PbWO4 (lead tungstate) (P2/c) was studied in HSE06, where its electronic permittivity equals 4.39, its lowest optical vibration at Γ equals 32 cm⁻¹ and its highest vibration at Γ, with the longitudinal shift equals 948 cm⁻¹. When PbWO4 (I41/a) is measured, the electronic permittivity is 4.3 (single crystal, in the basal plane, 293 K, infrared reflectivity oscillator fit). ScInF6 (Fm-3m) was studied in HSE06, where its calculated band gap equals 8.33 eV. HfSiTe (hafnium silicon telluride) (P-3m1) was studied in rev-vdW-DF2, where its energy of formation equals -0.56 eV per atom. Within r2SCAN, Li2SrTiO4 (I-42m) (remark: without LO-TO splitting) is found to have a top optical phonon of 722 cm⁻¹. Within r²SCAN+rVV10, BaSeS (Cc) is found to have an energy of formation of -1.64 eV per atom. Within Boltzmann equation in r²SCAN, ullmannite-type IrSbSe (P213) (temperature: 300) is found to have a mean lattice thermal conductivity in r2SCAN at 300 K of 16.2 W/(m K). KAg2VS4 (I-42m) was studied in HSE06 with spin-orbit coupling, where its excess of the least direct gap over the band gap by HSE06 with spin-orbit coupling equals 0.00 eV and its narrowing of HSE06's band gap by spin-orbit coupling equals 0.00 eV. LuScW2N6 (C2/c) was studied in r²SCAN+rVV10, where its lowest optical vibration at Γ equals 66 cm⁻¹ and its highest vibration at Γ, with the longitudinal shift equals 1062 cm⁻¹.